Computed values

According to r2SCAN+rVV10, B4 Al$_{0.75}$Sc$_{0.25}$N with 4.17% P occupancy of the anion site (stress-free, one Al$_{36}$Sc$_{12}$P$_2$N$_{46}$ SQS, homogeneous ferroelectric reversal along the path through the layered-hexagonal nonpolar reference) has a V$_{TS}$ per cation of 21.95 Å³, a c/a ratio at the transition state of 1.272 and a computed band gap E$_g$ (at the transition state) of 1.7 eV. According to r2SCAN+rVV10, rock salt GaN with Mg on 4.17% of the cation sites and Sn on 4.17% of the cation sites (stress-free, one quasi-random Ga44Mg2Sn2N48 cell) has a volume per cation of 18.95 Å³. At the r2SCAN+rVV10 level, polar orthorhombic (Pca21) Hf0.5Zr0.5O2 ((101) film at -1% biaxial strain, one quasi-random Hf16Zr16O64 cell, uniform polarization reversal with the polar and spacer layers swapping roles) shows a V$_{TS}$ per cation of 34.78 Å³ and a computed band gap E$_g$ (at the transition state) of 4.9 eV. At the r2SCAN+rVV10 level, NaCl-type Al$_{0.67}$Sc$_{0.33}$N with 2.08% Zn and 2.08% Ti substitution on the cation sublattice (zero pressure, one Al$_{30}$Sc$_{16}$TiZnN$_{48}$ SQS) shows a volume per cation of 18.82 Å³. At the r2SCAN+rVV10 level, magnesium- and zirconium-codoped wurtzite Al$_{0.75}$Sc$_{0.25}$N, with 2.08% and 2.08% of cation sites occupied, respectively (stress-free, one Al$_{34}$Sc$_{12}$ZrMgN$_{48}$ SQS, homogeneous ferroelectric reversal along the path through the layered-hexagonal nonpolar reference) shows a V$_{TS}$ per cation of 21.67 Å³, a c/a ratio at the transition state of 1.292 and a computed band gap E$_g$ (at the transition state) of 2.3 eV.